First-principles data

[r2SCAN + SOC] MgP2 (space group Pna21): spin-orbit-induced spin splitting in the valence band = 0.00 meV, CB spin splitting = 1 meV
[r2SCAN + SOC] hydroxylborite (Mg3(BO3)(OH)3): spin-orbit-induced spin splitting in the valence band = 0.00 meV, valence-band spin-splitting constant = 0.00 eV Å, CB spin splitting = 0.00 meV, linear spin-splitting coefficient of the conduction band = 0.00 eV Å
[r2SCAN + SOC] Mg3Ga2Br8 (space group C2/m): spin-orbit-induced spin splitting in the valence band = 0.00 meV, valence-band spin-splitting constant = 0.00 eV Å, CB spin splitting = 0.00 meV, linear spin-splitting coefficient of the conduction band = 0.00 eV Å
[r2SCAN + SOC] C4H16I4N2O2Sn (space group P21/c): spin-orbit-induced spin splitting in the valence band = 0.00 meV, valence-band spin-splitting constant = 0.00 eV Å, CB spin splitting = 0.00 meV, linear spin-splitting coefficient of the conduction band = 0.00 eV Å
[r2SCAN + SOC] K3PdRh3O8 (space group R-3m): spin-orbit-induced spin splitting in the valence band = 0.00 meV, valence-band spin-splitting constant = 0.00 eV Å, CB spin splitting = 0.00 meV, linear spin-splitting coefficient of the conduction band = 0.00 eV Å
[r2SCAN + SOC] half-Heusler TaCoSn (space group F-43m): spin-orbit-induced spin splitting in the valence band = 4 meV, valence-band spin-splitting constant = 0.13 eV Å, CB spin splitting = 0.00 meV
[r2SCAN + SOC] NaHCl2 (space group R-3m): spin-orbit-induced spin splitting in the valence band = 0.00 meV, valence-band spin-splitting constant = 0.00 eV Å, CB spin splitting = 0.00 meV, linear spin-splitting coefficient of the conduction band = 0.00 eV Å
[r2SCAN + SOC] FrRbSnO3 (space group C2/c): spin-orbit-induced spin splitting in the valence band = 0.00 meV, valence-band spin-splitting constant = 0.00 eV Å, CB spin splitting = 0.00 meV, linear spin-splitting coefficient of the conduction band = 0.00 eV Å
[r2SCAN + SOC] C10H16N6O6 (space group P21/c): spin-orbit-induced spin splitting in the valence band = 0.00 meV, valence-band spin-splitting constant = 0.00 eV Å, CB spin splitting = 0.00 meV, linear spin-splitting coefficient of the conduction band = 0.00 eV Å
[r2SCAN + SOC] CdICl (space group P21/m): spin-orbit-induced spin splitting in the valence band = 0.00 meV, valence-band spin-splitting constant = 0.00 eV Å, CB spin splitting = 0.00 meV, linear spin-splitting coefficient of the conduction band = 0.00 eV Å
[r2SCAN + SOC] CuCoPtS4 (space group Imma): spin-orbit-induced spin splitting in the valence band = 0.00 meV, valence-band spin-splitting constant = 0.00 eV Å, CB spin splitting = 0.00 meV, linear spin-splitting coefficient of the conduction band = 0.00 eV Å
[r2SCAN + SOC] C9H8OS (space group P212121): spin-orbit-induced spin splitting in the valence band = 0.00 meV, CB spin splitting = 0.00 meV
[r2SCAN + SOC] Sr2OSe (space group P21/c): spin-orbit-induced spin splitting in the valence band = 0.00 meV, valence-band spin-splitting constant = 0.00 eV Å, CB spin splitting = 0.00 meV, linear spin-splitting coefficient of the conduction band = 0.00 eV Å
[r2SCAN + SOC] C3H7O2N (space group P-1): spin-orbit-induced spin splitting in the valence band = 0.00 meV, valence-band spin-splitting constant = 0.00 eV Å, CB spin splitting = 0.00 meV, linear spin-splitting coefficient of the conduction band = 0.00 eV Å
[r2SCAN + SOC] Na3InF6 (sodium hexafluoroindate) (space group R-3): spin-orbit-induced spin splitting in the valence band = 0.00 meV, valence-band spin-splitting constant = 0.00 eV Å, CB spin splitting = 0.00 meV, linear spin-splitting coefficient of the conduction band = 0.00 eV Å
[r2SCAN + SOC] Rb3AuSi4 (space group Pmmn): spin-orbit-induced spin splitting in the valence band = 0.00 meV, valence-band spin-splitting constant = 0.00 eV Å, CB spin splitting = 0.00 meV, linear spin-splitting coefficient of the conduction band = 0.00 eV Å
[r2SCAN + SOC] Ba2LaV3O11 (space group P21/c): spin-orbit-induced spin splitting in the valence band = 0.00 meV, valence-band spin-splitting constant = 0.00 eV Å, CB spin splitting = 0.00 meV, linear spin-splitting coefficient of the conduction band = 0.00 eV Å
[r2SCAN + SOC] C14H10N4O4 (space group P-1): spin-orbit-induced spin splitting in the valence band = 0.00 meV, valence-band spin-splitting constant = 0.00 eV Å, CB spin splitting = 0.00 meV, linear spin-splitting coefficient of the conduction band = 0.00 eV Å
[r2SCAN + SOC] RbAl(NH2)4 (space group P4/n): spin-orbit-induced spin splitting in the valence band = 0.00 meV, valence-band spin-splitting constant = 0.00 eV Å, CB spin splitting = 0.00 meV, linear spin-splitting coefficient of the conduction band = 0.00 eV Å
[r2SCAN + SOC] BaGeN2 (space group I-42d): spin-orbit-induced spin splitting in the valence band = 5 meV, CB spin splitting = 11 meV
[r2SCAN + SOC] SrB2Br8 (space group C2/c): spin-orbit-induced spin splitting in the valence band = 0.00 meV, valence-band spin-splitting constant = 0.00 eV Å, CB spin splitting = 0.00 meV, linear spin-splitting coefficient of the conduction band = 0.00 eV Å
[r2SCAN + SOC] ZnTa2(P2O7)3 (space group P21/c): spin-orbit-induced spin splitting in the valence band = 0.00 meV, valence-band spin-splitting constant = 0.00 eV Å, CB spin splitting = 0.00 meV, linear spin-splitting coefficient of the conduction band = 0.00 eV Å
[r2SCAN + SOC] AuInSe2 (space group P-421m): spin-orbit-induced spin splitting in the valence band = 34 meV, valence-band spin-splitting constant = 0.37 eV Å, CB spin splitting = 1 meV
[r2SCAN + SOC] Au3AsS3 (space group R3c): spin-orbit-induced spin splitting in the valence band = 8 meV, valence-band spin-splitting constant = 0.17 eV Å, CB spin splitting = 0.00 meV
[r2SCAN + SOC] Cs3BaMg2F9 (space group P-3m1): spin-orbit-induced spin splitting in the valence band = 0.00 meV, valence-band spin-splitting constant = 0.00 eV Å, CB spin splitting = 0.00 meV, linear spin-splitting coefficient of the conduction band = 0.00 eV Å
[r2SCAN + SOC] CsRb3Mg2Sn2 (space group Pm): spin-orbit-induced spin splitting in the valence band = 0.00 meV, CB spin splitting = 4 meV, linear spin-splitting coefficient of the conduction band = 0.27 eV Å
[r2SCAN + SOC] C22H18F4I2N2S2 (space group P-1): spin-orbit-induced spin splitting in the valence band = 0.00 meV, valence-band spin-splitting constant = 0.00 eV Å, CB spin splitting = 0.00 meV, linear spin-splitting coefficient of the conduction band = 0.00 eV Å
[r2SCAN + SOC] Rb4H4Te2O10·10H2O (space group P-1): spin-orbit-induced spin splitting in the valence band = 0.00 meV, valence-band spin-splitting constant = 0.00 eV Å, CB spin splitting = 0.00 meV, linear spin-splitting coefficient of the conduction band = 0.00 eV Å
[r2SCAN + SOC] NaLaPo2 (space group R-3m): spin-orbit-induced spin splitting in the valence band = 0.00 meV, valence-band spin-splitting constant = 0.00 eV Å, CB spin splitting = 0.00 meV, linear spin-splitting coefficient of the conduction band = 0.00 eV Å
[r2SCAN + SOC] Ba6Bi2Al12O27 (space group R3): spin-orbit-induced spin splitting in the valence band = 0.00 meV, CB spin splitting = 36 meV, linear spin-splitting coefficient of the conduction band = 0.19 eV Å
[r2SCAN + SOC] Al2S3 (dialuminum trisulfide) (space group C2/m): spin-orbit-induced spin splitting in the valence band = 0.00 meV, valence-band spin-splitting constant = 0.00 eV Å, CB spin splitting = 0.00 meV, linear spin-splitting coefficient of the conduction band = 0.00 eV Å
[r2SCAN + SOC] Sn(OH)Br (space group C2/m): spin-orbit-induced spin splitting in the valence band = 0.00 meV, valence-band spin-splitting constant = 0.00 eV Å, CB spin splitting = 0.00 meV, linear spin-splitting coefficient of the conduction band = 0.00 eV Å